PBEsol run on CdZn3Se2Te2 in #38, Sb-for-Te substitution (next to 2 Cd and 2 Zn), sublattice concentration 1/8 (remark: doubtful: the moment doesn't fit the electron count, so bands are partly filled on this k-mesh) finished: theoretical highest occupied to lowest unoccupied eigenvalue gap = 0.000 eV
SCAN run on Ga4PAs2Sb in P-4m2, neutral Sb vacancy, 32-atom cell finished: theoretical highest occupied to lowest unoccupied eigenvalue gap = 0.000 eV
HSE06 run on CdZn7S5Se3 in P3m1, Sb substituting for S (site 2 of 5), 1 in 15 finished: theoretical highest occupied to lowest unoccupied eigenvalue gap = 0.000 eV
HSE12 run on GaAl3As2Sb2 in #115, neutral Sb-on-Ga antisite, calculated in a cell of 32 atoms (remark: doubtful: the run may have ended in a false, metastable or unconverged electronic or spin state) finished: theoretical highest occupied to lowest unoccupied eigenvalue gap = 0.000 eV, net spin magnetic moment per cell = 0.000 Bohr magnetons, largest on-site spin moment = 0.024 Bohr magnetons
r2SCAN+D4 run on AuGaTe2 in I-42d finished: theoretical highest occupied to lowest unoccupied eigenvalue gap = 0.000 eV
LDA run on Pd2SeS3 in #7, neutral Pd vacancy defect (site 2 of 2), calculated in a cell of 24 atoms finished: theoretical highest occupied to lowest unoccupied eigenvalue gap = 0.000 eV
MS-B86bl run on Cd4Hg3S5Se2 in Cm, P substituting for S (site 4 of 5), 1 in 15 finished: theoretical highest occupied to lowest unoccupied eigenvalue gap = 0.000 eV
r2SCAN run on HfTiFe2Ir2Ga2 in #115 finished: theoretical highest occupied to lowest unoccupied eigenvalue gap = 0.185 eV
LDA run on Pb6SnS3Se4 in #1, neutral Se-on-S antisite (next to 4 Pb and 2 Sn), calculated in a cell of 28 atoms finished: theoretical highest occupied to lowest unoccupied eigenvalue gap = 0.052 eV
LDA run on In6AlAs4Sb3 in R3m, neutral Sb vacancy (next to 1 Al and 3 In), 42-atom cell finished: theoretical highest occupied to lowest unoccupied eigenvalue gap = 0.000 eV
optB86b-vdW run on Cu3PSe4 in Pmn21, Re substituting for Cu (site 1 of 2), 1 in 12 finished: theoretical highest occupied to lowest unoccupied eigenvalue gap = 0.000 eV
r2SCAN run on RbAuTe in #194, K-for-Rb substitution, sublattice concentration 1/8 finished: theoretical highest occupied to lowest unoccupied eigenvalue gap = 0.000 eV
DD-r2SCANH run on β-V2O5 in P21/m, Se substituting for V (4-fold site), 1 in 8 finished: theoretical highest occupied to lowest unoccupied eigenvalue gap = 1.602 eV, net spin magnetic moment per cell = 1 Bohr magnetons, largest on-site spin moment = 0.138 Bohr magnetons
rev-vdW-DF2 run on InAl2PSb2 in #156, neutral Al-on-P antisite, calculated in a cell of 54 atoms finished: theoretical highest occupied to lowest unoccupied eigenvalue gap = 0.000 eV
PBEsol run on Hg2Zn3Te5 in #8 (remark: doubtful: it relaxed to a cell whose proportions differ from the given one's by over 8%) finished: theoretical highest occupied to lowest unoccupied eigenvalue gap = 0.117 eV
LDA run on TlCr5Se8 in #12, neutral Se vacancy defect (site 4 of 4), calculated in a cell of 28 atoms finished: theoretical highest occupied to lowest unoccupied eigenvalue gap = 0.000 eV